Crystal; Symmetry; System; Method; Remark; Result
gas-phase ligand exchange Ta((CH3)3CN)(N(CH3)2)3 + SiH2I2 → Ta((CH3)3CN)(N(CH3)2)2I + SiH2IN(CH3)2; -; -; ωB97M-V//ωB97X-D3(BJ); -; "Eckart tunnelling factor κ at 100 °C for the highest TS 1; Eckart tunnelling factor κ at 200 °C for the highest TS 1; Eckart tunnelling factor κ at 300 °C for the highest TS 1; Eckart tunnelling factor κ at 400 °C for the highest TS 1"
Ge; -; Zn_{i}, at the measured lattice, charge +1, spin 1/2, about Td symmetry, nucleus: Ge with 4 Ge at 2.44 to 2.45 Å, 10.11 Å from the atom with the most spin, mean of 12 alike; HSE; "probably depends on the cell's size; the isotropic part lacks core polarization"; "smallest-magnitude principal value of the ⁷³Ge hyperfine tensor -2.55 MHz; ⁷³Ge hyperfine principal value A2 (ordered by magnitude) -2.61 MHz; ⁷³Ge principal hyperfine coupling constant (largest in magnitude) -2.94 MHz"
GaAs; F-43m; C on Ga's site at the Ga core of the Lomer edge dislocation, Burgers vector 1/2⟨110⟩, line along ⟨110⟩, glide plane (001), core structure: 5/7 ring, one defect per 16.0 Å of line; r²SCAN; the crystal between the cell's cores is strongly sheared; "nearest-neighbor distance of C at the dislocation core, charge state +1 2.03 Å; Löwdin atomic charge of C at the dislocation core (defect charge state +1) -0.50 e; core-centre distance of the minimum-energy site, charge +1 4.4 Å; Voronoi excess volume, before segregation, of its most favourable core site at charge +1 -10.6 %"
reaction Al(CH3)Cl2* → AlCl2* + CH3* on Al/Cu-terminated θ-CuAl2(101); -; -; rev-vdW-DF2; this method missed its lab check; "transition-state energy relative to the adsorbed reactant 0.55 eV; apparent activation barrier, referenced to the gas-phase reactant -0.86 eV"
amorphous In-Ga-Zn oxide (In:Ga:Zn = 5:1:6); -; "O atom (bonded to 2 In and 2 Zn; 3.96 Å from the defect) at interstitial H (charge -1; as H on metal; nearest metals In at 1.9 Å, In at 2.1 Å, Zn at 2.7 Å, Zn at 2.9 Å and In at 3.1 Å)"; HSE06 on r2SCAN geometries; "such values missed their lab check; a learned potential made the glass; usually not the lowest form at this charge"; ¹⁷O quadrupole coupling C_Q (eQV_zz/h) 3.34 MHz
amorphous In-Zn-O with In:Zn = 1:3; -; "Zn atom (bonded to 4 O; 3.82 Å from the defect) at an O vacancy (charge 0; the missing O was bonded to 1 In and 3 Zn; nearest metals Zn at 1.8 Å, Zn at 1.9 Å, In at 2.2 Å, Zn at 2.8 Å and Zn at 3.4 Å)"; HSE06 on r2SCAN geometries; "such values missed their lab check; a learned potential made the glass"; C_Q (e²qQ/h) of ⁶⁷Zn 22.2 MHz
amorphous In-Zn oxide (In:Zn = 5:1); -; "O atom (bonded to 3 In; 2.95 Å from the defect) at interstitial H (charge -1; as H on metal; nearest metals In at 1.9 Å, In at 2.0 Å, In at 2.9 Å, In at 3.1 Å and In at 3.3 Å)"; r²SCAN; "not checked against measurements; a learned potential made the glass; usually not the lowest form at this charge; includes a lasting rearrangement of the glass; without the cell's charged background, about 0.2 eV higher per unit of positive charge; with the core hole its sign may differ"; "O 1s BE shift (initial state only) vs. mean O BE of the defect-free film -0.32 eV; O 1s binding energy shift in the initial-state approximation, relative to the same atom without the defect 0.02 eV"
AbbA CbbC-stacked GaSe-type In2SSe bilayer, upper layer S-In-In-Se and lower layer Se-In-In-S from the bottom; -; stacking order: bottom → top, anions: uppercase; HSE06 on r2SCAN+rVV10 geometries; not checked against measurements; "valence band edge Ev relative to the upper vacuum level (at fractional position 0.11 along the line from Γ to K) -6.311 eV; fraction of the VBM probability density in layer 1 from the bottom 50 %; fraction of the VBM probability density in layer 2 from the bottom 50 %; E_CBM at Γ w.r.t. the vacuum above the top surface -4.249 eV; CBM weight on layer 1 from the bottom 50 %; CBM weight on layer 2 from the bottom 50 %"
interstitial H near the interface of Si3N4 on GaN(1-100); -; 5.8 Å into the GaN from interface 2, bonded to 1 Ga + 1 N at charge +1, bonded to 3 Ga at charge -1; HISS; "one site in one model; the H stays a proton, with its electrons on the stack's own atoms; the same calculation in HSE06 missed its lab check"; effective correlation energy U_eff at charge state 0 -1.48 eV
gas-phase dissociative electron attachment e⁻ + InMe3(NCMe) → InMe2(NCMe)⁻ (as loosely held pieces) + CH3; -; NCMe: acetonitrile; CCSD(T)//ωB97X-D3(BJ); not checked against measurements; reaction threshold energy from thermochemistry at 0 K 1.46 eV
bare Rh(111) surface; -; ordered monolayer of the thiol C12H23F3S (R-SH → RS* + ½ H2, R = 12,12,12-trifluorododecyl), 4.6 × 10¹⁴ molecules/cm², 2 per cell; optB88-vdW on rev-vdW-DF2 geometries; "this kind of calculation missed its lab check; such changes were mostly too negative; noisy by about 0.05 eV"; coating-induced work function change 0.21 eV
α-quartz GeO2; P3121; Mn_{Ge}; r2SCAN with HSE06 band edges; "such peaks were too low in GaN; this method missed its lab check on levels"; Eem (radiative e⁻ capture, initial charge +1) 1.86 eV
cubic Si; Fd-3m; Tl_Si at the 90° Shockley partial, Burgers vector 1/6⟨112⟩, line along ⟨110⟩, glide plane (111), core structure: glide set, with the double-period reconstruction, one defect per 15.4 Å of line; r²SCAN; -; "nearest-neighbor distance of Tl at the dislocation core, charge state -1 2.57 Å; Löwdin atomic charge of Tl at the dislocation core (defect charge state -1) -0.21 e; core-centre distance of the minimum-energy site, charge -1 4.1 Å; Voronoi excess volume, before segregation, of its most favourable core site at charge -1 6.6 %"
alpha-Al2O3; -; Si_{Al}-Zr_{Al} complex, charge +1, spin 1/2, about C1 symmetry, nucleus: Al with 6 O at 1.84 to 1.98 Å, 3.57 Å from the atom with the most spin; HSE; "this charge is never the stable one; the sign means little, as η is near 1"; "²⁷Al quadrupolar coupling constant -2.61 MHz; ηQ 0.92"
Sn-substituted GaSb (F-43m, Ga-site dopant fraction 6.25%, dopant concentration 1.1×10²¹ cm⁻³); -; neutral dopant repeated periodically, cell clamped at the dopant-free r2SCAN+rVV10 lattice, SO coupling ignored; HSE06 on r2SCAN geometries; not checked against measurements; "penetration of the Fermi level into the rigid conduction band of the undoped host filled with as many electrons 0.633 eV; D(EF) for rigid bands of the pure host at matched electron density 6.3e+21 per eV per cm³"
perovskite-phase BaTiO3 with Ce occupying 1 of the Ti sites in 8 formula units; -; space group R3m, zero stress, pseudocubic axes with a ≤ b ≤ c; r2SCAN+rVV10; "this method missed its lab check; the cell is polar, so this may be a frozen ferroelectric's response"; "soft-mode frequency (E ∥ a) 161 cm-1; soft-mode frequency along the b axis 161 cm-1; frequency of the soft mode polarized along c 161 cm-1; relative contribution of the soft mode to the lattice dielectric constant along a 0.22; relative contribution of the soft mode to the lattice dielectric constant along b 0.22; Δε_soft/ε_ion along c 0.22"
the transition state for diffusion of B into the Nb(110) surface; -; 1.6 B atoms/nm², between its most stable site on the surface and that up to 2.15 Å deep; rev-vdW-DF2; -; "maximum host-atom displacement 0.45 Å; strain energy in the host matrix 1.13 eV"
NH(ads) + O(ads) → OH(ads) + N(ads) on Hf/N-terminated HfN(100); -; -; RPBE//rev-vdW-DF2; -; activation energy Ea (reference: reactants adsorbed separately) 1.31 eV
Si2N2O; -; O primary knock-on atom (PKA), single 18.8 eV recoil event, 200-atom sinoite supercell with a > b > c at 0 K, struck atom 2-fold coordinated by Si, momentum along [-0.18 0.26 1], at 61° to the direction of a bonded atom, initial line of flight passing 1.3 Å from the N atom 2.5 Å ahead; r²SCAN; not checked against measurements; stored energy E_stored of the displacement damage after structural relaxation 7.46 eV
(101) surface of α-cristobalite SiO2 with 4.9 Q³ silanols per nm²; -; "reaction O-W(NtBu)2(NMe2)* + H2 → O-WH(NtBu)2* + HNMe2 (co-reactant's ligand exchange; following O-H* + W(NtBu)2(NMe2)2 → O-W(NtBu)2(NMe2)* + HNMe2; the grafted W is bonded to one O of the surface), computational cell spanning 1.63 nm^2"; transition-state theory on HSE06-D3(BJ)//r2SCAN+rVV10; r2SCAN+rVV10 missed its lab check on barriers; "log10(r/s⁻¹) per free site from the gas at 1 Torr and 100 °C -14.5; log10(r/s⁻¹) per free site from the gas at 1 Torr and 200 °C -10.7; log10(r/s⁻¹) per free site from the gas at 1 Torr and 300 °C -8.2; log10(r/s⁻¹) per free site from the gas at 1 Torr and 400 °C -6.5"
bixbyite In2O3; Ia-3; Fe_{In}, S6 In site, charge state +1, 4 unpaired electrons, phonon scattering by free carriers neglected, 1e20 cm⁻³ defects; PBEsol (partly with r2SCAN force constants) + T-matrix and Boltzmann transport; "the same calculation in r2SCAN missed its lab check on dopants that give free carriers; the defect's scattering is probably a little low; leaves out scattering by the defect's spin or reorientation; the change in the bonds probably reaches beyond the atoms calculated"; "lattice thermal conductivity (LTC) at T = 200 K 17.7 W/mK; lattice thermal conductivity (LTC) at T = 400 K 8.32 W/mK; lattice thermal conductivity (LTC) at T = 600 K 5.70 W/mK"
PtAl2; Fm-3m; fluorite-type structure, under a constant hydrostatic tension of 2 GPa, in tension along [100], other stresses relaxed, stress and strain counted from the hydrostatic state; r²SCAN; past the first instability in r2SCAN; "spacing of the Al-Al neighbours stretched most by the load at 25% strain in tension 3.705 Å; spacing of the Al-Al neighbours stretched most by the load at 27.5% strain in tension 3.779 Å; spacing of the Al-Al neighbours stretched most by the load at 30% strain in tension 3.853 Å; spacing of the Al-Al neighbours stretched most by the load at 32.5% strain in tension 3.927 Å; spacing of the Al-Al neighbours stretched most by the load at 35% strain in tension 4.001 Å; spacing of the Al-Al neighbours stretched most by the load at 37.5% strain in tension 4.075 Å"
hydrogen adatom on silicon-precovered molybdenum (321) (5.4 × 10¹⁴ Si atoms/cm²); -; periodic surface cell of 1.11 square nanometres; rev-vdW-DF2; -; minimum bond length from adsorbed-species hydrogen to surface molybdenum 1.94 Å
phosphosilicate glass (PSG) with P:Si = 1:8 (Si32P4O74 model); -; reaction P-O + HBr → P-Br + H-O of one molecule with one P-O bond, one representative bond, r = 1.55 Å, attacked atom P (neighbors O ×4), leaving atom O (neighbors P ×1, Si ×1, bond angle 152°); PBE0-D3(BJ) on r2SCAN+rVV10 geometries; "not checked against measurements; the glass is a bond-switching model"; relative energy ΔE of the reactant complex (free gas + empty glass = 0) -0.04 eV